{"formula": "ZrN", "sg": "Fm-3m, #225", "case": "uniaxial tension along [111] superimposed on a constant hydrostatic pressure of 4 GPa, other stress components relaxed, stress and strain relative to the hydrostatic state", "xc": "r2SCAN", "remark": "past the first instability in r2SCAN", "H(ε = 22.5%) − H(ε = 0) in tension [meV per atom]": 574.1, "H(ε = 25%) − H(ε = 0) in tension [meV per atom]": 699.0, "H(ε = 27.5%) − H(ε = 0) in tension [meV per atom]": 833.4, "H(ε = 30%) − H(ε = 0) in tension [meV per atom]": 976.0, "H(ε = 32.5%) − H(ε = 0) in tension [meV per atom]": 1125.9, "H(ε = 35%) − H(ε = 0) in tension [meV per atom]": 1282.3}